## monoclinic HfO2 (P21/c), interstitial Li, charge +1, no free-carrier scattering, 1e20 defects/cm³, averaged over directions
HSE06 (partly with r2SCAN force constants) + T-matrix and Boltzmann transport results
remark: the same calculation in r2SCAN missed its lab check on dopants that give free carriers; the defect's scattering is probably a little low; the host's anharmonic force constants fit less well than usual; rough, as an atom is too loosely held to be harmonic
lattice thermal conductivity at 200 K: 18.3 W/(m K)
lattice thermal conductivity at 400 K: 8.86 W/(m K)
lattice thermal conductivity at 600 K: 6.06 W/(m K)

## IGZO (InGaZnO₄) (P2/m, no. 10), aluminum replacing gallium next to the oxygen self-interstitial, Ga and Zn ordered in rows, charge +2, C1 symmetry, local vibrational mode: the 3rd highest of 5, an asymmetric O-O-O stretch
r2SCAN results
remark: its lab check passed, but had no case like this
isotope shift of the harmonic wavenumber (¹⁸O in place of ¹⁶O at the defect's O): -20.3 cm-1

## (101) surface of α-cristobalite SiO₂ with a single-silanol density of 4.9 nm⁻², Zr atom (in C16H42N4Zr; bonded to 4 N, and to O of the surface) of reacted Zr(NEt2)4 (turned into C16H42N4Zr (with H2 from the slab, on O)), surface coverage 0.61 nm⁻²
PBEsol ΔSCF on r2SCAN+rVV10 geometries results
remark: not checked against measurements; other products may be lower; less sure for a transition metal in a compound
core-level Zr 3d5/2 binding-energy shift (relative to Zr bonded to 4 N in gaseous Zr(NEt2)4): 1.75 eV

## isolated neutral Ti–Rh diatomic system, lowest state found, referenced to the free atoms
scalar-relativistic LDA results
remark: not checked against measurements
interaction energy (1.2 Å apart): 30.17 eV
interaction energy (1.3 Å apart): 14.25 eV
interaction energy (1.4 Å apart): 4.522 eV
interaction energy (1.5 Å apart): -1.211 eV
interaction energy (1.6 Å apart): -4.447 eV
interaction energy (1.8 Å apart): -6.929 eV

## gaseous AlF(NH2)2, name: diamidofluoroaluminium
CCSD(T)//ωB97X-D3(BJ) results
remark: not checked against measurements; the ion is at best metastable
adiabatic electron affinity: -0.18 eV
anion vertical detachment energy: 0.69 eV

## chlorine-covered silicon (001)-2×1 surface with its in-plane lattice parameter changed by +3.0%, reaction C (second layer) + Si (top layer) → C (top layer) + Si (second layer) (direct exchange between the top two layers; the two bonded atoms swap places directly, with no adatom or vacancy to help), periodic surface cell, 2.51 nm²
HSE06-D3(BJ)//r2SCAN+rVV10 results
remark: not checked against measurements
activation barrier: 2.50 eV
reverse barrier (from an intermediate): 1.33 eV

## Ru(0001), with a quarter layer of O in hcp hollows (2×2), Si atom (in C6H18N3Si; bonded to 3 N, and to O of the surface) of reacted SiH(NMe2)3 (split into C6H18N3Si (on O) and H (on Ru)), coverage 0.99 per nm²
r2SCAN ΔSCF on r2SCAN+rVV10 geometries results
remark: not checked against measurements; other products may be lower
core-level Si 2p3/2 binding-energy shift (relative to Si bonded to H and 3 N in gaseous SiH(NMe2)3, after adding the adsorbate-free surface's work function): 0.77 eV
initial-state part of the Si 2p3/2 shift (relative to Si bonded to H and 3 N in gaseous SiH(NMe2)3, after adding the adsorbate-free surface's work function): 2.54 eV
final-state (screening) part of the Si 2p3/2 shift (relative to Si bonded to H and 3 N in gaseous SiH(NMe2)3, after adding the adsorbate-free surface's work function): -1.77 eV

## unmodified copper (100), ordered monolayer of the phosphonic acid C8H19O3P (R-PO(OH)2 → RPO3* + H2, R = octyl), 3.94 molecules per square nanometre, with 1 in the computational cell
r2SCAN+rVV10 on rev-vdW-DF2 geometries results
remark: not checked against measurements
reaction energy per molecule (from the uncoated surface and the gas, negative if favourable): -2.29 eV
work function of the uncoated surface: 4.66 eV

## Ni1 Ta1 Te2 (Pmna, no. 53), r2SCAN-optimized geometry, lattice parameters a > b > c
r2SCAN+SOC results
remark: without dispersion, so weakly bound layers or chains may lie too far apart
ballistic conductance per area (across the (001) plane): 0.281 ×10¹⁵ S/m²
ballistic conductance per area (across the (100) plane): 0.107 ×10¹⁵ S/m²
ballistic conductance per area (across the (010) plane): 0.0782 ×10¹⁵ S/m²
ballistic conductance per area (across the (110) plane): 0.102 ×10¹⁵ S/m²
ballistic conductance per area (across the (101) plane): 0.238 ×10¹⁵ S/m²
ballistic conductance per area (across the (011) plane): 0.235 ×10¹⁵ S/m²

## the reaction Rh(CH2CHCH2)3(g) + 3/4 CH3OH(g) → Rh(s) + 3 CH3CHCH2(g) + 3/4 CO(g)
CCSD(T) with measured sublimation enthalpies results
reaction enthalpy at 298 K: -1.25 eV

## Ca1 In2 Ni1 (Cmcm, no. 63), crystal structure from r2SCAN, cell edges a, c, b in order of increasing length
HSE06 results
product ρλ of resistivity and mean free path (constant mean free path, along a): 14.6 ×10⁻¹⁶ Ω m²
product ρλ of resistivity and mean free path (constant mean free path, along b): 20.4 ×10⁻¹⁶ Ω m²
product ρλ of resistivity and mean free path (constant mean free path, along c): 11.7 ×10⁻¹⁶ Ω m²
product ρλ of resistivity and mean free path (constant mean free path, from the conductivity's mean over directions): 14.8 ×10⁻¹⁶ Ω m²

## CHF₂CF₂⁺ + CF₃ + 2e⁻ channel in electron ionization of gas-phase CF₃CF₂CHF₂, parent molecule: 1,1,1,2,2,3,3-heptafluoropropane
B2GP-PLYP-D3(BJ)//ωB97X-D3(BJ) results
remark: this method's mean absolute error is over its lab check's limit
thermochemical threshold energy at 0 K: 12.78 eV

## bare Mo(110) slab, inhibitor layer of benzaldehyde (bound by benzaldehyde → C7H5O* + ½ H2), A = 1.54 nm², θ = 0.7 molecules nm⁻²
r2SCAN+rVV10 results
fraction of the surface covered by the molecules' van der Waals spheres: 0.27
diameter of the widest opening: 8.3 Å
mean height of the molecules' top atoms above the surface: 2.8 Å

## Ir(CH2CHCH2)2(CH2CHCH) adsorbed on Al/Ir-terminated IrAl(110)
optB88-vdW//rev-vdW-DF2 results
remark: the same calculation in rev-vdW-DF2 missed its lab check
formation energy (against Ir(s), CH4(g) and H2(g)): 8.13 eV

## Ta(N(CH₃)₂)5/purge/Al(CH₃)₃/purge/H₂/purge thermal ALD process for Al₃Ta on Al₃Ta(110) (Al termination), doses: 10 Pa for 2 s then 100 Pa for 10 s then 100 Pa for 10 s, with 5 s purges
a mean-field microkinetic model on rev-vdW-DF2 (worse than guessing on published processes) results
remark: this model missed its lab check; the model has no sink for the precursor's carbon, so any that stays limits growth; saturation is unsure, as dense layers rebuild the surface; no growth of Al3Ta, with solid TaC favoured; that may be false, as this functional puts deposition too far uphill
net Al growth per cycle (100 °C): 0.00 atoms/nm²
net Ta growth per cycle (100 °C): 0.00 atoms/nm²

## thermal ALD recipe for IrSi (pulse order: Ir(acetylacetonate)3, SiH₂I₂) on IrSi(011) with Si surface termination (b < a < c cell), doses: 10 Pa for 2 s then 100 Pa for 10 s, with 5 s purges, acac: acetylacetonate
a mean-field microkinetic model on r2SCAN+rVV10//rev-vdW-DF2 (worse than guessing on published processes) results
remark: this model missed its lab check; growth from the precursor alone may be false; the model has no sink for the precursor's carbon, so any that stays limits growth; some by-products' volatility is assumed; unlimited, CVD-like growth from an endless supply of gas, off the film's composition, with solid C favoured
net Ir growth per cycle (400 °C): 4.9 atoms/nm²
net Si growth per cycle (400 °C): 8.1 atoms/nm²

## Si(111), with one F on each top Si atom, etch step (*Si)SiF3 + HCl(g) → *SiH + SiClF3(g) (HCl breaking the last Si-Si back bond; once the site has reacted with 2 F2), 1.15 nm² cell
RPBE//r2SCAN+rVV10 results
remark: not checked against measurements; an adsorbed atom starts beneath the surface; may include the relief of strain in an etched pit; other bonds change too
reaction energy (from the separated reactants to the adsorbed products, before desorption): -1.06 eV

## a 4-atom Ta cluster on bare AlN(10-10), lowest form found, unreacted with the surface
HSE06+D3(BJ)//r2SCAN+rVV10 results
remark: the same calculation in r2SCAN+rVV10 missed its lab check; the program warned about an electronic state; the flat form isn't level
binding energy per atom against isolated adatoms (positive if bound): 1.52 eV
binding energy per atom against free atoms (positive if bound): 6.12 eV

## niobium nitride (NbN) (P6̄m2, no. 187), migration of the hydrogen interstitial, H adjacent to 1 N at the highest saddle of the three-dimensional diffusion path, with host N shifted out of lattice positions
r2SCAN results
shortest H-N distance: 1.04 Å
distance of H from the nearest ideal N site (a vacated one): 0.80 Å
length of H's hop: 2.97 Å

## dissociative ionization of gaseous AsO₂Cl into AsO₂ + Cl⁺ + 2 e⁻ by electron impact
r2SCAN-D4//ωB97X-D3(BJ) results
remark: not checked against measurements
thermochemical threshold energy at 0 K: 15.60 eV

## tetragonal (P42/nmc) HfO2 with Sc on 12.5% of the cation sites and compensating vacancies on 3.12% of the O sites, clamped to the polar phase's (111) plane at -2% biaxial strain, in its own lowest orientation, one quasi-random Hf28Sc4O62 cell
LDA results
remark: not checked against measurements; the tetragonal cell is distorted, and is tetragonal only on average
mean optical permittivity: 5.12

## gas-phase reaction Zn(NiPr2)2 → Zn(NiPr2) + NiPr2
ωB97M-V//PBE0-D3(BJ) results
remark: not checked against measurements
bond dissociation enthalpy at 298 K: 312.0 kJ/mol
Gibbs energy of reaction at 298 K and 1 bar: 249 kJ/mol
Gibbs energy of reaction at 500 K and 1 bar: 203 kJ/mol
Gibbs energy of reaction at 700 K and 1 bar: 158 kJ/mol

## wurtzite GaN doped with 33.3% Yb on the cation sites, σ = 0, single SQS configuration, Ga₃₂Yb₁₆N₄₈
r2SCAN+rVV10 results
volume per cation site: 25.90 Å³
c/a ratio: 1.562
mean internal parameter u: 0.3887

## Br in place of one Ta atom 3.7 Å below the N-terminated ε-TaN(10-11) surface, Br relaxes off the site
RPBE on rescaled rev-vdW-DF2 geometries results
remark: the same calculation in rev-vdW-DF2 missed its lab check on pure metals; metastable, as a structure with a displaced host atom lies over 1 eV lower
substitution energy (Br taken from gaseous HBr minus ½ H2, Ta returned to solid Ta): 9.17 eV

## the gas-phase dissociative ionization e⁻ + Cr(PF3)2 → Cr(PF3) + PF3⁺ + 2 e⁻
PBE0-D3(BJ)//ωB97X-D3(BJ) results
remark: not checked against measurements
thermochemical threshold energy at 0 K: 11.51 eV